First-principles data

hexagonal Sc-Zr-V-Fe compound ScZrVFe₃ [P6₃mc]
functional: r²SCAN
volume: 15.2 Å³/atom

tetragonal Ca-Mo-Au compound CaMo₄Au₂ [P4mm]
functional: r²SCAN
energy of formation: -0.10 eV/atom

monoclinic MoMnCo₂B₂ (molybdenum manganese cobalt boride) [P2₁/m]
functional: r²SCAN
bulk modulus: 249 GPa

monoclinic YCoTiI₇ (yttrium cobalt titanium iodide) [C2/m]
functional: r²SCAN+U+rVV10
volume: 35.8 Å³/atom